Computed values

PBE+U gives Gd4IrSn in F-43m a volume of 27.8 Å³ per atom.